Computed values

[r²SCAN+U] MgCm2VO6 (No. 12): total moment μ_tot = 1 μB per formula unit, saturation magnetization = 0.10 T
[r²SCAN+rVV10] Cm2SiBr2 (No. 164): total moment μ_tot = 14 μB per formula unit, saturation magnetization = 1.09 T, spin polarization P at the Fermi energy = 100 %